Simulation summary

When Fe4CoAl2 (space group R-3m, rhombohedral) (constrained to the Fe4CoGa2 lattice) is calculated with GGA-PBEsol, the mean nearest-neighbor separation is 2.400 Å and the mean Al-site bond distance (CN = 14) is 2.631 Å.
When BaRhIrSn2 (space group I-4m2, tetragonal) (biaxially strained by +2.4% in the (100) plane, cell otherwise fixed) is calculated with r²SCAN, the mean nearest-neighbor separation is 2.828 Å, the distance from iridium to the closest atom in its first coordination shell is 2.621 Å and the longest center-to-vertex distance in the Ir coordination polyhedron is 2.639 Å.
We ran r²SCAN on Ti2Fe2Rh2GaAl (space group P-4m2, tetragonal) (+4.5% shear deformation between [100] and [001]) and found that its mean nearest-neighbor separation is 2.503 Å, its distance from rhodium to the closest atom in its first coordination shell is 2.513 Å and its longest center-to-vertex distance in the Rh coordination polyhedron is 2.618 Å.
We ran GGA-PBEsol on low-temperature monoclinic BaBiO3 (space group P21/c, monoclinic) (+1.2% shear deformation between [010] and [100]) and found that its mean nearest-neighbor separation is 2.259 Å, its distance from oxygen to the closest atom in its first coordination shell is 2.133 Å and its longest center-to-vertex distance in the O coordination polyhedron is 2.300 Å.
We ran r²SCAN on InTlF6 (space group R-3, rhombohedral) (constrained to the BiTlF6 lattice) and found that its mean nearest-neighbor separation is 2.112 Å and its mean In-site bond distance (CN = 6) is 2.101 Å.
We ran r²SCAN on Pd3Zn2In (space group P4/mmm) (-3.6% uniaxial strain along [100], other dimensions held) and found that its mean nearest-neighbor separation is 2.642 Å, its distance from palladium to the closest atom in its first coordination shell is 2.607 Å and its longest center-to-vertex distance in the Pd coordination polyhedron is 3.069 Å.
When a two-dimensional structure of SnGeBi4Se8 (+2% in-plane biaxial strain) is calculated with r2SCAN+D3(BJ), the mean nearest-neighbor separation is 2.831 Å, the thickness between the outermost atoms is 10.63 Å, the distance from bismuth to the closest atom in its first coordination shell is 2.849 Å and the longest center-to-vertex distance in the Bi coordination polyhedron is 3.095 Å.
When MnAlB (space group C2/m, monoclinic) (biaxially strained by +3.6% in the (001) plane, cell otherwise fixed) is calculated with r²SCAN, the mean nearest-neighbor separation is 2.007 Å, the distance from aluminum to the closest atom in its first coordination shell is 2.207 Å and the longest center-to-vertex distance in the Al coordination polyhedron is 2.207 Å.
When PdSi (space group C2/m, monoclinic) (constrained to the NiSi lattice) is calculated with r²SCAN, the mean nearest-neighbor separation is 2.289 Å and the average distance from the Pd site to the atoms in its nearest-neighbour shell is 2.452 Å.
When Zr2MoSi2 (space group P4/mbm, tetragonal) (+5.4% shear deformation between [110] and [001]) is calculated with r²SCAN, the mean nearest-neighbor separation is 2.551 Å, the distance from silicon to the closest atom in its first coordination shell is 2.416 Å and the longest center-to-vertex distance in the Si coordination polyhedron is 2.856 Å.
When Bi2TeI (space group R-3m, rhombohedral) (biaxially strained by -2.4% in the (0001) plane, cell otherwise fixed) is calculated with r2SCAN+D3(BJ), the mean nearest-neighbor separation is 3.073 Å, the distance from iodine to the closest atom in its first coordination shell is 3.253 Å and the longest center-to-vertex distance in the I coordination polyhedron is 3.253 Å.
When cubic CsMnCl3 (biaxially strained by +3% in the (001) plane, cell otherwise fixed) is calculated with GGA-PBEsol, the mean nearest-neighbor separation is 2.752 Å, the distance from chlorine to the closest atom in its first coordination shell is 2.504 Å and the longest center-to-vertex distance in the Cl coordination polyhedron is 2.579 Å.
When TaRu3 (space group Pmm2, orthorhombic) (constrained to the CrRu3 lattice) is calculated with r²SCAN, the mean nearest-neighbor separation is 2.591 Å and the mean Ta-site bond distance (CN = 12) is 2.649 Å.
When BaCaNH (space group P63mc, hexagonal) (under uniaxial strain of +2.4% in the [0001] direction, other dimensions fixed) is calculated with HSE, the mean nearest-neighbor separation is 2.445 Å and the distance from barium to the closest atom in its first coordination shell is 2.488 Å.
When SnCd5Se3TeS2 (space group Cm) (+3% shear strain between [010] and [100]) is calculated with r²SCAN, the mean nearest-neighbor separation is 2.775 Å, the distance from tin to the closest atom in its first coordination shell is 2.828 Å and the longest center-to-vertex distance in the Sn coordination polyhedron is 2.953 Å.
We ran r²SCAN on Ta3Cr5 (space group P4/mmm, tetragonal) (constrained to the V3Cr5 lattice) and found that its mean nearest-neighbor separation is 2.447 Å and its mean Ta-site bond distance (CN = 8) is 2.530 Å.
We ran r²SCAN on Mo3CrAl2C2 (space group P3m1, trigonal) (+2.25% shear deformation between [1-100] and [11-20]) and found that its mean nearest-neighbor separation is 2.223 Å, its distance from carbon to the closest atom in its first coordination shell is 1.968 Å and its longest center-to-vertex distance in the C coordination polyhedron is 2.127 Å.
When Cu3Sn (space group P63/mmc, hexagonal) (+3% shear deformation between [0001] and [11-20]) is calculated with r²SCAN, the mean nearest-neighbor separation is 2.591 Å, the distance from copper to the closest atom in its first coordination shell is 2.556 Å and the longest center-to-vertex distance in the Cu coordination polyhedron is 2.970 Å.
When Ca2Ir4ZnSi3 (space group P-4m2) (on the lattice of Ca2Ir4ZnGe3) is calculated with r²SCAN, the mean nearest-neighbor separation is 2.602 Å and the average distance from the Si site to the atoms in its nearest-neighbour shell is 2.462 Å.
When Nb2Mo2CN3 (space group P3m1, trigonal) (under uniaxial strain of +2.4% in the [0001] direction, other dimensions fixed) is calculated with r²SCAN, the mean nearest-neighbor separation is 2.192 Å, the distance from nitrogen to the closest atom in its first coordination shell is 2.153 Å and the longest center-to-vertex distance in the N coordination polyhedron is 2.366 Å.
When Si2PN3 (space group P21, monoclinic) (constrained to the Ge2PN3 lattice) is calculated with r²SCAN, the mean nearest-neighbor separation is 1.689 Å and the mean Si-site bond distance (CN = 3) is 1.845 Å.
We ran r²SCAN on PbSrCrSnO6 (space group F-43m) (on the lattice of BaSrCrSnO6) and found that its mean nearest-neighbor separation is 2.126 Å and its mean Pb-site bond distance (CN = 12) is 2.823 Å.
We ran r²SCAN on C11b Cr2Al (space group I4/mmm) (+2% uniaxial strain along [100], other dimensions held) and found that its mean nearest-neighbor separation is 2.460 Å, its distance from chromium to the closest atom in its first coordination shell is 2.374 Å and its longest center-to-vertex distance in the Cr coordination polyhedron is 2.374 Å.
When HfZrTi2Nb4Ge4 (space group Amm2) (+2% uniaxial strain along [100], other dimensions held) is calculated with r²SCAN, the mean nearest-neighbor separation is 2.713 Å, the distance from germanium to the closest atom in its first coordination shell is 2.701 Å and the longest center-to-vertex distance in the Ge coordination polyhedron is 2.813 Å.
When La4Ti3O12 (space group R-3, rhombohedral) (biaxially strained by -3% in the (11-20) plane, cell otherwise fixed) is calculated with r²SCAN, the mean nearest-neighbor separation is 1.998 Å, the distance from oxygen to the closest atom in its first coordination shell is 1.839 Å and the longest center-to-vertex distance in the O coordination polyhedron is 2.074 Å.
We ran GGA-PBEsol on VMn2Ge (space group P4/mmm, tetragonal) (constrained to the VMn2Si lattice) and found that its mean nearest-neighbor separation is 2.428 Å and its mean Ge-site bond distance (CN = 8) is 2.428 Å.
We ran r²SCAN on FeIr4In3 (space group P4/mmm, tetragonal) (constrained to the FeIr4Al3 lattice) and found that its mean nearest-neighbor separation is 2.581 Å and its mean In-site bond distance (CN = 8) is 2.606 Å.
When μ-Mo6Co7 (under uniaxial strain of +2.4% in the [0001] direction, other dimensions fixed) is calculated with r²SCAN, the mean nearest-neighbor separation is 2.489 Å, the distance from cobalt to the closest atom in its first coordination shell is 2.353 Å and the longest center-to-vertex distance in the Co coordination polyhedron is 2.856 Å.
When BaAlAsPO8 (space group P3m1, trigonal) (+1.8% shear deformation between [1-100] and [0001]) is calculated with r²SCAN, the mean nearest-neighbor separation is 1.727 Å, the distance from arsenic to the closest atom in its first coordination shell is 1.662 Å and the longest center-to-vertex distance in the As coordination polyhedron is 1.673 Å.
We ran r²SCAN on AuMnO2 (space group R-3m, rhombohedral) (constrained to the AuCoO2 lattice) and found that its mean nearest-neighbor separation is 1.972 Å and its mean Mn-site bond distance (CN = 6) is 1.956 Å.
When Zn2Al (space group C2/c, monoclinic) (constrained to the Ag2Al lattice) is calculated with r²SCAN, the mean nearest-neighbor separation is 2.804 Å and the mean Zn-site bond distance (CN = 12) is 2.855 Å.
When Al2Te3 (space group I41md, tetragonal) (constrained to the Ga2Te3 lattice) is calculated with GGA-PBEsol, the mean nearest-neighbor separation is 2.604 Å and the mean Al-site bond distance (CN = 4) is 2.639 Å.